Within r²SCAN, Sc3SbTe3 in I4_132 is found to have a formation energy from the elements of -1.3 eV per atom.
Within GGA-PBEsol, Nb14S5 in Pnma is found to have a formation energy from the elements of -0.7 eV per atom.
W8Ba7LiO32 in I-4 was studied in r²SCAN, where its formation energy from the elements equals -2.7 eV per atom.
Cu2Ca2Li in Cmmm was studied in GGA-PBEsol, where its formation energy from the elements equals -0.1 eV per atom.
NiMgGe2O6 in C2/c was studied in r2SCAN+U, where its formation energy from the elements equals -2.1 eV per atom.
USrBa2O6 in R-3 was studied in r²SCAN, where its formation energy from the elements equals -3.3 eV per atom. Experimentally, USrBa2O6 (perovskite type) has a formation enthalpy of -3257.3 kJ/mol, or -3.376 eV/atom (298.15 K, solution calorimetry).
Within r²SCAN, TiCuGa2 in P4/mmm is found to have a formation energy from the elements of -0.4 eV per atom.
NbIrSr2O6 in P2_1/c (spin polarisation off) was studied in r²SCAN, where its formation energy from the elements equals -2.6 eV per atom.
Within r²SCAN, ZnBa2O3 in Pnma is found to have a formation energy from the elements of -2.4 eV per atom.
CsNaCdS2 in I-4m2 was studied in HSE, where its formation energy from the elements equals -1.1 eV per atom.
Within r²SCAN, In2Lu in Cmmm is found to have a formation energy from the elements of -0.5 eV per atom.
Within r²SCAN, GaHf3N in Cmcm is found to have a formation energy from the elements of -1.1 eV per atom.